{"compound": "GdVO4", "space_group": "I41/amd", "system": "(100) surface, 10.8 Å film", "method": "HSE06", "electron affinity χ [eV]": 4.0}